Calculated properties

Zr$_{6}$WPt [I4/mmm], uniaxially strained by -2.4% along [110], zero transverse strain | GAM | DOS near E$_{F}$ (about ±0.2 eV) 1.234 states/eV per atom | E$_{strained}$ − E$_{unstrained}$ 8.271 meV/atom | tension-positive uniaxial stress -4.929 GPa
Hf$_{2}$Zr$_{2}$N$_{3}$ [I4/mmm] | DFT (PBEsol) | DOS near E$_{F}$ (about ±0.2 eV) 0.457 states/eV per atom | Hill shear modulus 109.7 GPa | E$_{VRH}$ 283.7 GPa | C11 376.3 GPa | C12 209.6 GPa | C13 120.5 GPa
CrZnSn$_{2}$O$_{6}$ [R3] | PBEsol+SOC | DOS near E$_{F}$ (about ±0.2 eV) 0.266 states/eV per atom | highest spin moment of any atom 2.944 μB | highest atom-resolved orbital moment m$_{L}$ in absolute value 0.035 μB
MoNbRuCu [P2/m] | BEEF-vdW | DOS near E$_{F}$ (about ±0.2 eV) 0.768 states/eV per atom | mean Fermi velocity ⟨v$_{F}$⟩ 4.299 10⁵ m/s
Al$_{5}$N$_{3}$P$_{2}$ [R3m] | r2SCAN meta-GGA | DOS near E$_{F}$ (about ±0.2 eV) 0.052 states/eV per atom
ZrTaSnTe$_{6}$ [P3m1] | rVV10 | DOS near E$_{F}$ (about ±0.2 eV) 0.630 states/eV per atom | Hill shear modulus 13.37 GPa | E$_{VRH}$ 34.80 GPa | C11 63.63 GPa | C12 20.34 GPa | C13 16.71 GPa
vanadium metal (V) [P6/mmm] | PBEsol+SOC | DOS near E$_{F}$ (about ±0.2 eV) 1.219 states/eV per atom | mean Fermi velocity ⟨v$_{F}$⟩ 3.445 10⁵ m/s
NiAs-type scandium monotelluride [P6$_{3}$/mmc] | optB86b-vdW | DOS near E$_{F}$ (about ±0.2 eV) 0.862 states/eV per atom
PdIrGe$_{2}$ [Pmc2$_{1}$] | HSE06 hybrid DFT | DOS near E$_{F}$ (about ±0.2 eV) 0.124 states/eV per atom
Cu2HgPbS2Te2 [Fmm2] | HSE06 hybrid DFT | DOS near E$_{F}$ (about ±0.2 eV) 0.076 states/eV per atom
MgYScPt$_{2}$ [I-4m2], biaxial ε$_{∥}$ = +1%, (001) plane | r2SCAN meta-GGA | DOS near E$_{F}$ (about ±0.2 eV) 0.687 states/eV per atom | E$_{strained}$ − E$_{unstrained}$ 1.671 meV/atom | average in-plane stress (tensile positive) 1.228 GPa
WRuNi2 [P4/mmm] | MS2 | DOS near E$_{F}$ (about ±0.2 eV) 0.764 states/eV per atom | mean Fermi velocity ⟨v$_{F}$⟩ 2.799 10⁵ m/s
SrAlPd2Ga [I-4m2] | r2SCAN meta-GGA | DOS near E$_{F}$ (about ±0.2 eV) 0.470 states/eV per atom | direction-averaged Drude plasma frequency 6.006 eV | ħω_p,ab 6.818 eV | direction-averaged ρλ 11.02 10⁻¹⁶ Ω m² | bulk resistivity × MFP, basal plane 8.568 10⁻¹⁶ Ω m²
LaY3Sb2Se2 [Pm], -1.5% biaxial strain in the (100) plane, other dimensions held | HSE06 hybrid DFT | DOS near E$_{F}$ (about ±0.2 eV) 0.316 states/eV per atom | E$_{strained}$ − E$_{unstrained}$ 6.257 meV/atom | average in-plane stress (tensile positive) -2.489 GPa
CrNi$_{5}$ [Cmmm] | OFR2 | DOS near E$_{F}$ (about ±0.2 eV) 1.448 states/eV per atom | spin polarisation near the Fermi level 3.14 % | highest spin moment of any atom 2.132 μB
Cu3Au-type PtCu$_{3}$ | rMGGAC (remark: doubtful: the run may have ended in a false, metastable or unconverged electronic or spin state) | DOS near E$_{F}$ (about ±0.2 eV) 0.444 states/eV per atom | mean Fermi velocity ⟨v$_{F}$⟩ 6.020 10⁵ m/s